the elementary step BH$_{2}$OC(CF$_{3}$)(CHC(CF$_{3}$)(O))* → BH$_{2}$* + hfac* over Ru(0001) (hfac: hexafluoroacetylacetonate) was studied in rev-vdW-DF2, where its transition-state B–O bond length for the bond being broken equals 2.08 Å, its rigid-slab imaginary frequency at the first-order saddle point, given as a positive number equals 30 cm-1, its q$_{ads}$(TS), net Bader charge equals -1.41 e and its change in forward activation energy on including zero-point energy equals -0.07 eV. the reaction BO* → B* + O* on Al/Sc-terminated Al3Sc(111) was studied in rev-vdW-DF2 (remark: the saddle has no imaginary mode on a rigid slab; the surface itself rearranges), where its transition-state B–O bond length for the bond being broken equals 1.77 Å, its q$_{ads}$(TS), net Bader charge equals -3.17 e and its change in forward activation energy on including zero-point energy equals -0.06 eV. Within rev-vdW-DF2, BO(ads) → B(ads) + O(ads) on RuSi(110) (CsCl type, Ru/Si termination) (remark: the surface itself rearranges) is found to have a transition-state B–O bond length for the bond being broken of 2.01 Å, a rigid-slab imaginary frequency at the first-order saddle point, given as a positive number of 302 cm-1, a q$_{ads}$(TS), net Bader charge of -1.83 e and a change in forward activation energy on including zero-point energy of -0.03 eV. Within rev-vdW-DF2, B–O bond cleavage in adsorbed BO, leaving B* and O*, on θ-CuAl$_{2}$(001) with Al termination is found to have a transition-state B–O bond length for the bond being broken of 2.25 Å, a rigid-slab imaginary frequency at the first-order saddle point, given as a positive number of 170 cm-1, a q$_{ads}$(TS), net Bader charge of -3.13 e and a change in forward activation energy on including zero-point energy of -0.03 eV. Within rev-vdW-DF2, BH$_{2}$OC(CH$_{3}$)(CHC(CH$_{3}$)(O))* → acac* + BH$_{2}$* on Ni(111) (acac: acetylacetonate) is found to have a transition-state B–O bond length for the bond being broken of 2.15 Å, a rigid-slab imaginary frequency at the first-order saddle point, given as a positive number of 276 cm-1, a q$_{ads}$(TS), net Bader charge of -0.89 e and a change in forward activation energy on including zero-point energy of -0.05 eV. splitting of BHOH* into co-products BH* and OH* on the (110) face of tungsten was studied in rev-vdW-DF2, where its transition-state B–O bond length for the bond being broken equals 2.07 Å, its rigid-slab imaginary frequency at the first-order saddle point, given as a positive number equals 311 cm-1, its q$_{ads}$(TS), net Bader charge equals -0.93 e and its change in forward activation energy on including zero-point energy equals -0.05 eV. Within rev-vdW-DF2, splitting of BH$_{2}$OH* into co-products BH$_{2}$* and OH* on the (111) face of molybdenum is found to have a transition-state B–O bond length for the bond being broken of 2.07 Å, a rigid-slab imaginary frequency at the first-order saddle point, given as a positive number of 336 cm-1, a q$_{ads}$(TS), net Bader charge of -1.07 e and a change in forward activation energy on including zero-point energy of -0.06 eV. Within rev-vdW-DF2, the reaction BH2OC(CH3)(CHC(CH3)(O))* → acac* + BH2* on Rh(211) (acac: acetylacetonate) is found to have a transition-state B–O bond length for the bond being broken of 2.18 Å, a rigid-slab imaginary frequency at the first-order saddle point, given as a positive number of 229 cm-1, a q$_{ads}$(TS), net Bader charge of -0.56 e and a change in forward activation energy on including zero-point energy of -0.07 eV.